First-principles data

We ran hybrid DFT (HSE06) on C<sub>20</sub>H<sub>14</sub>F<sub>4</sub>I<sub>2</sub>N<sub>4</sub>O<sub>2</sub> in P-1, no. 2 and found that its computed least direct gap is 4.47 eV, its computed band gap with spin-orbit coupling is 4.18 eV and its computed least direct gap with spin-orbit coupling is 4.39 eV. When ISe<sub>2</sub>Tl<sub>5</sub> in I4/mcm, no. 140 is calculated with r2SCAN+rVV10, the computed least direct gap is 0.91 eV and the computed band gap with spin-orbit coupling is 0.73 eV. When CuErSrTe<sub>3</sub> in Cmcm, no. 63 is calculated with r2SCAN+rVV10 (remark: 4f levels left out), the computed least direct gap is 1.10 eV, the computed band gap with spin-orbit coupling is 0.61 eV and the computed least direct gap with spin-orbit coupling is 0.92 eV. When FrNpS<sub>2</sub> in P6<sub>3</sub>/mmc, no. 194 is calculated with hybrid DFT (HSE06), the computed least direct gap is 1.44 eV. When Cs2S2O3·H2O in C2/m is calculated with hybrid DFT (HSE06), the computed least direct gap is 5.57 eV and the computed band gap with spin-orbit coupling is 5.52 eV. We ran hybrid DFT (HSE06) on K<sub>3</sub>O<sub>4</sub>Rh in P-1, no. 2 and found that its computed least direct gap is 2.40 eV and its computed band gap with spin-orbit coupling is 2.32 eV. When Br<sub>6</sub>PbTiTl in P1, no. 1 is calculated with r2SCAN+U+rVV10, the computed least direct gap is 1.66 eV and the computed band gap with spin-orbit coupling is 1.61 eV. We ran hybrid DFT (HSE06) on Al<sub>2</sub>B<sub>2</sub>CaO<sub>7</sub> in R32, no. 155 and found that its computed least direct gap is 6.52 eV and its computed band gap with spin-orbit coupling is 6.50 eV.